CsAgSiO3 [C2/m]; DFT-r2SCAN; electron density of states mass: 0.78 m_e; effective density of conduction states at 300 K: 1.7e+19 per cm³; distance to the next conduction band: 1.39 eV; hole mass: 1.4 m_e; hole density of states mass: 5.5 m_e; effective density of valence states at 300 K: 3.3e+20 per cm³
Cs₇O₂Br₃ [I4/mmm, no. 139]; r2SCAN+rVV10; electron density of states mass: 0.41 m_e; effective density of conduction states at 300 K: 6.6e+18 per cm³; distance to the next conduction band: 0.54 eV; hole mass: 1.3 m_e; hole density of states mass: 6.6 m_e; effective density of valence states at 300 K: 4.3e+20 per cm³
Li2CeAlH8 [P-1]; DFT-r2SCAN; electron density of states mass: 13 m_e; effective density of conduction states at 300 K: 1.1e+21 per cm³; distance to the next conduction band of its spin: 0.00 eV; distance to the conduction bottom of the other spin: 0.25 eV; hole density of states mass: 23 m_e; effective density of valence states at 300 K: 2.7e+21 per cm³
LiSr₃Be₃(BO₃)₃F₄ [R3m, no. 160]; DFT-r2SCAN; electron density of states mass: 0.57 m_e; effective density of conduction states at 300 K: 1.1e+19 per cm³; distance to the next conduction band: 1.08 eV; hole mass: 2.1 m_e; hole density of states mass: 2.0 m_e; effective density of valence states at 300 K: 7e+19 per cm³
Li₂AgSbSe₄ [I4̄, no. 82]; r2SCAN+rVV10; electron density of states mass: 0.52 m_e; effective density of conduction states at 300 K: 9.5e+18 per cm³; distance to the next conduction band: 1.37 eV; hole mass: 1.1 m_e; hole density of states mass: 2.7 m_e; effective density of valence states at 300 K: 1.1e+20 per cm³
CePrO2Te [I4mm]; DFT-r2SCAN; electron density of states mass: 1.3 m_e; effective density of conduction states at 300 K: 3.6e+19 per cm³; distance to the next conduction band of its spin: 0.20 eV; distance to the conduction bottom of the other spin: 0.36 eV; hole mass: 26 m_e; hole density of states mass: 14 m_e
LaHI₂ [R3m, no. 160]; r2SCAN+rVV10; electron density of states mass: 2.4 m_e; effective density of conduction states at 300 K: 9.6e+19 per cm³; distance to the next conduction band: 0.33 eV; hole mass: 1.6 m_e; hole density of states mass: 3.3 m_e; effective density of valence states at 300 K: 1.5e+20 per cm³
NaNdO₂ [I4₁/amd, no. 141]; DFT-r2SCAN; electron density of states mass: 0.42 m_e; effective density of conduction states at 300 K: 6.8e+18 per cm³; distance to the next conduction band: 0.31 eV; hole mass: 1.0 m_e; hole density of states mass: 9.0 m_e; effective density of valence states at 300 K: 6.8e+20 per cm³
C₁₇H₁₉ClN₂S [Pc, no. 7]; r2SCAN+rVV10; electron density of states mass: 4.6 m_e; effective density of conduction states at 300 K: 2.5e+20 per cm³; distance to the next conduction band: 0.02 eV; hole mass: 22 m_e; hole density of states mass: 14 m_e; effective density of valence states at 300 K: 1.2e+21 per cm³
K₃Sm₃ThSe₈ [R3̄m, no. 166]; r2SCAN+rVV10; electron density of states mass: 0.66 m_e; effective density of conduction states at 300 K: 1.4e+19 per cm³; distance to the next conduction band: 0.11 eV; hole mass: 0.99 m_e; hole density of states mass: 2.0 m_e; effective density of valence states at 300 K: 7.3e+19 per cm³
AgPdPtO₄ [Imma, no. 74]; DFT-r2SCAN; electron density of states mass: 1.3 m_e; effective density of conduction states at 300 K: 3.7e+19 per cm³; distance to the next conduction band of its spin: 0.00 eV; hole mass: 4.1 m_e; hole density of states mass: 4.5 m_e; effective density of valence states at 300 K: 2.4e+20 per cm³
BaTeO₃ (barium tellurite) [Pnma, no. 62]; DFT-r2SCAN; electron density of states mass: 6.3 m_e; effective density of conduction states at 300 K: 4e+20 per cm³; distance to the next conduction band: 0.00 eV; hole mass: 1.5 m_e; hole density of states mass: 1.6 m_e; effective density of valence states at 300 K: 5e+19 per cm³
vanadium dioxide(R); r2SCAN+U; electron density of states mass: 1.8 m_e; effective density of conduction states at 300 K: 6.1e+19 per cm³; distance to the next conduction band of its spin: 0.00 eV; distance to the conduction bottom of the other spin: 0.92 eV; hole mass: 3.1 m_e; hole density of states mass: 2.7 m_e
CuRe2O8·4H2O [P-1]; r2SCAN+rVV10; electron density of states mass: 17 m_e; effective density of conduction states at 300 K: 1.8e+21 per cm³; distance to the next conduction band of its spin: 1.31 eV; distance to the conduction bottom of the other spin: 1.36 eV; hole mass: 25 m_e; hole density of states mass: 12 m_e
Ra₂NH [P3̄m1, no. 164]; r2SCAN+rVV10; electron density of states mass: 0.25 m_e; effective density of conduction states at 300 K: 3.2e+18 per cm³; distance to the next conduction band: 1.97 eV; hole mass: 1.5 m_e; hole density of states mass: 2.7 m_e; effective density of valence states at 300 K: 1.1e+20 per cm³
Fr₂LiGa₃F₁₂ [R3̄m, no. 166]; DFT-r2SCAN; electron density of states mass: 0.50 m_e; effective density of conduction states at 300 K: 8.9e+18 per cm³; distance to the next conduction band: 3.32 eV; hole mass: 11 m_e; hole density of states mass: 21 m_e; effective density of valence states at 300 K: 2.4e+21 per cm³
K₃Y₂CrSe₆ [C2/m, no. 12]; r2SCAN+rVV10; electron density of states mass: 3.4 m_e; effective density of conduction states at 300 K: 1.6e+20 per cm³; distance to the next conduction band of its spin: 0.00 eV; distance to the conduction bottom of the other spin: 0.57 eV; hole mass: 0.88 m_e; hole density of states mass: 1.0 m_e
RbNaGeO₃ [Pna2₁, no. 33]; DFT-r2SCAN; electron density of states mass: 0.42 m_e; effective density of conduction states at 300 K: 6.9e+18 per cm³; distance to the next conduction band: 1.21 eV; hole mass: 6.7 m_e; hole density of states mass: 8.9 m_e; effective density of valence states at 300 K: 6.7e+20 per cm³
HfTi2Pd4Sb4 [I-42m]; DFT-r2SCAN; electron density of states mass: 3.7 m_e; effective density of conduction states at 300 K: 1.8e+20 per cm³; distance to the next conduction band: 0.00 eV; hole mass: 0.89 m_e; hole density of states mass: 2.1 m_e; effective density of valence states at 300 K: 7.8e+19 per cm³
Sr2CoZrO6 [Fm-3m]; r2SCAN+U; electron density of states mass: 3.0 m_e; effective density of conduction states at 300 K: 1.3e+20 per cm³; distance to the next conduction band of its spin: 0.23 eV; hole mass: 1.9 m_e; hole density of states mass: 4.3 m_e; effective density of valence states at 300 K: 2.2e+20 per cm³
CdCl2-type magnesium dichloride; r2SCAN+rVV10; electron density of states mass: 0.38 m_e; effective density of conduction states at 300 K: 5.9e+18 per cm³; distance to the next conduction band: 1.23 eV; hole mass: 1.6 m_e; hole density of states mass: 3.2 m_e; effective density of valence states at 300 K: 1.4e+20 per cm³
Cs₂NaGdCl₆ (cesium sodium gadolinium chloride) [Fm3̄m, no. 225]; r2SCAN+rVV10; electron density of states mass: 27 m_e; effective density of conduction states at 300 K: 3.5e+21 per cm³; distance to the next conduction band of its spin: 0.06 eV; distance to the conduction bottom of the other spin: 0.98 eV; hole mass: 2.5 m_e; hole density of states mass: 8.8 m_e
Ca₂ZnSnF₈ [P2/m, no. 10]; DFT-r2SCAN; electron density of states mass: 0.75 m_e; effective density of conduction states at 300 K: 1.6e+19 per cm³; distance to the next conduction band: 1.16 eV; hole mass: 2.8 m_e; hole density of states mass: 4.6 m_e; effective density of valence states at 300 K: 2.5e+20 per cm³
CdBeTe₂ [Pmn2₁, no. 31]; r2SCAN+rVV10; electron density of states mass: 0.51 m_e; effective density of conduction states at 300 K: 9.1e+18 per cm³; distance to the next conduction band: 0.17 eV; hole mass: 0.50 m_e; hole density of states mass: 1.5 m_e; effective density of valence states at 300 K: 4.5e+19 per cm³